First-principles data

formula; symmetry; method; result
ScRuSi₂; Pnma, orthorhombic; r²SCAN; "interband ε2 (3 eV) 16; interband ε2 (5 eV) 12"
LaCuGa; C2/m, monoclinic; r²SCAN; "interband ε2 (0.5 eV) 71; interband ε2 (0.75 eV) 32; interband ε2 (1 eV) 26; interband ε2 (1.25 eV) 24; interband ε2 (1.5 eV) 23; interband ε2 (2 eV) 21"
CoMn₂S₄; Fd3̄m, cubic; r²SCAN; "interband ε2 (0.5 eV) 23; interband ε2 (0.75 eV) 15; interband ε2 (1 eV) 25; interband ε2 (1.25 eV) 10; interband ε2 (1.5 eV) 7.2; interband ε2 (2 eV) 6.0"
La₆SnSe₅; C2/m, monoclinic; r2SCAN+rVV10; "interband ε2 (3 eV) 6.0; interband ε2 (5 eV) 7.1"
La₆Mg₂₂Al; Fm3̄m, cubic; r²SCAN; "interband ε2 (0.5 eV) 77; interband ε2 (0.75 eV) 70; interband ε2 (1 eV) 54; interband ε2 (1.25 eV) 48; interband ε2 (1.5 eV) 40; interband ε2 (2 eV) 17"
ordered Ba₀.₅Ca₀.₅Al₂; P3̄m1, trigonal; r²SCAN; "interband ε2 (3 eV) 13; interband ε2 (5 eV) 4.5"
NbAl₁₂; Im3̄, cubic; r²SCAN; "interband ε2 (0.5 eV) 120; interband ε2 (0.75 eV) 88; interband ε2 (1 eV) 79; interband ε2 (1.25 eV) 70; interband ε2 (1.5 eV) 52; interband ε2 (2 eV) 39"
Ti₂MoSn; Cmcm, orthorhombic; r²SCAN; "interband ε2 (3 eV) 21; interband ε2 (5 eV) 9.2"
AgAu2Zn6; C2/m; r²SCAN; "interband ε2 (0.5 eV) 93; interband ε2 (0.75 eV) 44; interband ε2 (1 eV) 25; interband ε2 (1.25 eV) 21; interband ε2 (1.5 eV) 19; interband ε2 (2 eV) 18"
CeNi₂B₂C; I4/mmm, tetragonal; r²SCAN; "interband ε2 (0.5 eV) 45; interband ε2 (0.75 eV) 23; interband ε2 (1 eV) 21; interband ε2 (1.25 eV) 18; interband ε2 (1.5 eV) 18; interband ε2 (2 eV) 22"
ScTiAu₄Al₂; P4/mmm, tetragonal; r²SCAN; "interband ε2 (3 eV) 14; interband ε2 (5 eV) 7.7"
Tm₆Zn₂₃; Fm3̄m, cubic; r²SCAN; "interband ε2 (3 eV) 17; interband ε2 (5 eV) 5.8"
ScHfB₄; P6/mmm, hexagonal; r²SCAN; "interband ε2 (3 eV) 15; interband ε2 (5 eV) 7.6"
TbWC₂; Pnma, orthorhombic; r²SCAN; "interband ε2 (3 eV) 14; interband ε2 (5 eV) 9.3"
Ba₂AuSi₂; C2/m, monoclinic; r²SCAN; "interband ε2 (3 eV) 10; interband ε2 (5 eV) 6.4"
Zn₄Al₅; I4/mmm, tetragonal; r²SCAN; "interband ε2 (0.5 eV) 75; interband ε2 (0.75 eV) 44; interband ε2 (1 eV) 17; interband ε2 (1.25 eV) 9.7; interband ε2 (1.5 eV) 8.8; interband ε2 (2 eV) 38"
Co2ZrGe; Fm-3m; r²SCAN; "interband ε2 (0.5 eV) 8.4; interband ε2 (0.75 eV) 6.9; interband ε2 (1 eV) 8.7; interband ε2 (1.25 eV) 8.7; interband ε2 (1.5 eV) 7.7; interband ε2 (2 eV) 13"
Y3CoGa3Sn2; P-62m; r²SCAN; "interband ε2 (3 eV) 21; interband ε2 (5 eV) 7.5"
CaZnAl; Pnma, orthorhombic; r²SCAN; "interband ε2 (0.5 eV) 31; interband ε2 (0.75 eV) 31; interband ε2 (1 eV) 31; interband ε2 (1.25 eV) 24; interband ε2 (1.5 eV) 28; interband ε2 (2 eV) 28"
BaIn₂Sn₄; Cmmm, orthorhombic; r²SCAN; "interband ε2 (0.5 eV) 100; interband ε2 (0.75 eV) 84; interband ε2 (1 eV) 51; interband ε2 (1.25 eV) 36; interband ε2 (1.5 eV) 31; interband ε2 (2 eV) 20"
La₃Mg₂Pd₃In; Amm2, orthorhombic; r²SCAN; "interband ε2 (0.5 eV) 88; interband ε2 (0.75 eV) 50; interband ε2 (1 eV) 34; interband ε2 (1.25 eV) 23; interband ε2 (1.5 eV) 20; interband ε2 (2 eV) 15"
Sc₂Ni₂Si; Immm, orthorhombic; r²SCAN; "interband ε2 (3 eV) 11; interband ε2 (5 eV) 8.1"
LaSbS; P4/nmm, tetragonal; r2SCAN+rVV10; "interband ε2 (0.5 eV) 0.46; interband ε2 (0.75 eV) 1.0; interband ε2 (1 eV) 7.6; interband ε2 (1.25 eV) 13; interband ε2 (1.5 eV) 6.5; interband ε2 (2 eV) 4.6"
HfPd2Zn3; P4mm; r²SCAN; "interband ε2 (3 eV) 9.5; interband ε2 (5 eV) 8.7"
Cu₆AuSi; P6̄m2, hexagonal; r²SCAN; "interband ε2 (3 eV) 10; interband ε2 (5 eV) 6.7"
HfTi₂AgN; P4/mmm, tetragonal; r²SCAN; "interband ε2 (3 eV) 11; interband ε2 (5 eV) 8.2"
TiMo4; R-3m; r²SCAN; "interband ε2 (0.5 eV) 93; interband ε2 (0.75 eV) 58; interband ε2 (1 eV) 54; interband ε2 (1.25 eV) 52; interband ε2 (1.5 eV) 40; interband ε2 (2 eV) 30"
Nb₂MoIn; P4/mmm, tetragonal; r²SCAN; "interband ε2 (3 eV) 22; interband ε2 (5 eV) 14"
V₃Rh₇; C2/m, monoclinic; r²SCAN; "interband ε2 (0.5 eV) 94; interband ε2 (0.75 eV) 68; interband ε2 (1 eV) 75; interband ε2 (1.25 eV) 70; interband ε2 (1.5 eV) 65; interband ε2 (2 eV) 55"
Sc₃PtO; Cmcm, orthorhombic; r²SCAN; "interband ε2 (0.5 eV) 61; interband ε2 (0.75 eV) 29; interband ε2 (1 eV) 24; interband ε2 (1.25 eV) 30; interband ε2 (1.5 eV) 22; interband ε2 (2 eV) 13"
Ni₂Cu₃Al; Cmmm, orthorhombic; r²SCAN; "interband ε2 (0.5 eV) 61; interband ε2 (0.75 eV) 42; interband ε2 (1 eV) 32; interband ε2 (1.25 eV) 24; interband ε2 (1.5 eV) 22; interband ε2 (2 eV) 18"
ordered Sr₀.₅Ca₀.₅Au₂; P6/mmm, hexagonal; r²SCAN; "interband ε2 (0.5 eV) 32; interband ε2 (0.75 eV) 6.7; interband ε2 (1 eV) 3.0; interband ε2 (1.25 eV) 3.2; interband ε2 (1.5 eV) 11; interband ε2 (2 eV) 11"